First-principles data

We ran PBEsol on HSE06 geometries on a nitrogen atom occupying an oxygen lattice site paired with a nitrogen atom occupying an oxygen lattice site in HfZrO<sub>4</sub> (Pc, no. 7) (polar orthorhombic phase, Hf and Zr in alternate (001) planes, charge +3, spin 1/2, on the O site with 2 Hf and 1 Zr at a mean 2.11 Å and the O site with 2 Hf and 2 Zr at a mean 2.19 Å, about C1 symmetry, nucleus: N with 1 N at 1.17 Å, 1 Hf at 2.21 Å and 1 Zr at 2.26 Å, part of the defect, 1.17 Å from the atom with the most spin) and found that its isotropic ¹⁴N hfcc is -1.75 MHz, its ¹⁴N anisotropic hyperfine constant b (A∥ = a + 2b) is 16.5 MHz, its ¹⁴N nuclear quadrupole coupling constant is 4.06 MHz and its Voronoi spin population of the atom is 0.297 electrons. When a magnesium atom occupying a gallium lattice site paired with a phosphorus atom occupying a nitrogen lattice site in α-GaN (charge 0, spin 1/2, about C3v symmetry, nucleus: N with 3 Ga at 1.91 to 1.93 Å and 1 Mg at 1.99 Å, 3.28 Å from the atom with the most spin, mean of 3 alike) is calculated with r2SCAN on HSE06 geometries (remark: in a test radical the isotropic part was over 25% off the all-electron value), the isotropic ¹⁴N hfcc is 7.20 MHz and the ¹⁴N anisotropic hyperfine constant b (A∥ = a + 2b) is 3.63 MHz.